Compound  Space group  Case  Method  Remark  Result
L12 MnNi3  Pm-3m  Mo substituting for Ni, 8.33% Mo  r²SCAN  doubtful  cell parameter a 3.578 angstrom; mean distance between the dopant and its 12 nearest neighbours 2.559 angstrom; ΔV/V (per-atom volumes) 2.536 %
LiScZrCoCu2Al3  Pm  -  r²SCAN  -  volume per atom 16 A^3/atom